DFT results

Ir(111), with a quarter layer of O in fcc hollows (2×2), surface Ir atom (bonded to O and 9 Ir, and to Ru of the adsorbate; 1.1 Å below the adsorbate-free surface's top heavy atom; one of 3 alike) beside the adsorbed product of the step RuCp2 → Ru(C5H5)* + C5H5*, coverage 0.98 per nm² / r2SCAN+rVV10 (remark: the product may have lower forms) / bond length Ir-O: 2.04 Å / shortest bond length Ir-Ir: 2.64 Å / longest bond length Ir-Ir: 2.82 Å / bond length Ir-Ru (to the adsorbate): 2.64 Å